Calculated properties

With PW91, we obtain for a (110)-oriented surface of orthorhombic InAl₂N₃ [No. 36] (9.8 Å thick) an ionization potential of 5.3 eV.
With r2SCAN meta-GGA, we obtain for a (001)-oriented surface of η-AuSn₄ [No. 68] (13.1 Å thick) (remark: doubtful: it includes the strain energy of another functional's geometry) a surface energy σ of 0.5 J/m2.